4H-SiC (P63mc), vanadium (V, which isn't a vacancy) on Si's site next to a vacancy of C, 4H polytype, charge +1, spin 1, on the hexagonal site of C and the hexagonal site of Si, about C3v symmetry, nucleus: Si with 4 C at 1.88 to 1.91 Å, 5.23 Å from the atom with the most spin, mean of 6 alike / r2SCAN on HSE06 geometries (remark: rough, as it's sensitive to the k-mesh; the isotropic part lacks core polarization) / Si-29 contact hyperfine constant: -1.89 MHz / axial component b of the ²⁹Si hyperfine tensor (A∥ = a + 2b): -0.60 MHz